Computed values

compound & symmetry & system & theory & remark & result \\
\hline
polar o-phase ZrO2 with Ce replacing 12.5% of the cations plane by plane, in adjacent cation planes normal to its b axis & - & supercell of Zr28Ce4O64, σij = 0 for all components & DFT-r2SCAN & not checked against measurements & mean optical dielectric constant 5.28 \\
Ru(CO)⁻ formation through loss of neutral N2 in DEA to gaseous Ru(CO)(N2) & - & - & ωB97M-V//ωB97X-D3(BJ) & not checked against measurements; unsure, as CCSD(T) disagrees & thermochemical reaction threshold ΔE(0 K) -0.15 eV \\
H2O adsorbed on Mo(110) precovered with 8.0 O per nm² & - & 1.12 nm² cell & rev-vdW-DF2 & - & Bader net charge Q_ads 0.06 e; adsorption-induced work function change -0.44 eV; highest harmonic vibrational frequency of the adsorbate 3538 cm-1 \\
3C-silicon carbide & #216 & carbon-site tellurium (Te_C), +2 charge state, excluding phonon scattering by free carriers & HSE06 (partly with r2SCAN force constants) + T-matrix and Boltzmann transport & the same calculation in r2SCAN missed its lab check on dopants that give free carriers; the defect's scattering is probably a little low; may not be converged in the phonon mesh; rough, as it's largely extrapolated to long waves & lattice thermal conductivity (LTC) with 1 × 10^21 defects/cm^3 at T = 300 K 54.9 W/(m·K) \\
NH3 on the fluorinated α-Al2O3 (0001) face with 5.1 on-top F and 5.1 bridging F per square nanometre & - & not dissociated, surface concentration 0.73E14 cm-2 & r2SCAN+rVV10 & a bond of the surface opens & shortest N_ads–Al_surf bond distance 1.99 Å; minimum H-bond length, adsorbate N-H···F (H···acceptor distance) 1.85 Å; largest change in N-H bond length on adsorption 0.009 Å \\
free-standing single layer of 1T-SnS2 with one adsorbed chlorine atom & - & - & dielectric-dependent range-separated hybrid r2SCAN & one charge is never the lowest in HSE06 (negative U); such values missed their lab check & (+/0) thermodynamic transition level above the valence band edge 2.19 eV; (+/0) thermodynamic transition level below the conduction band edge 1.39 eV; ε(+1/0) − E_vac -5.83 eV; (0/-) thermodynamic transition level above the valence band edge 2.12 eV; (0/-) thermodynamic transition level below the conduction band edge 1.47 eV; ε(0/-1) − E_vac -5.91 eV \\
single palladium adatom on a bare TiN(100) surface & - & - & transition-state theory on rev-vdW-DF2 with r2SCAN+rVV10's prefactor & the same calculation in r2SCAN+rVV10 missed its lab check on barriers; the program warned about an electronic state & rate constant k_hop(25 °C) per path, easiest direction 8e+07 s⁻¹; rate constant k_hop(100 °C) per path, easiest direction 4.7e+08 s⁻¹; rate constant k_hop(250 °C) per path, easiest direction 3.6e+09 s⁻¹; rate constant k_hop(400 °C) per path, easiest direction 1.1e+10 s⁻¹ \\
amorphous In-Ga-O with In:Ga = 1:2 & - & In atom (bonded to 6 O; to 5 O without the defect; 3.75 Å from the defect) at interstitial H (charge -1; as H on metal; nearest metals In at 1.8 Å, Ga at 1.9 Å, Ga at 3.2 Å, In at 3.3 Å and Ga at 3.7 Å) & DFT-r2SCAN & such values missed their lab check, which had only other elements; a learned potential made the glass; usually not the lowest form at this charge & ¹¹⁵In C_Q 330 MHz; asymmetry parameter of the nuclear quadrupole interaction 0.89 \\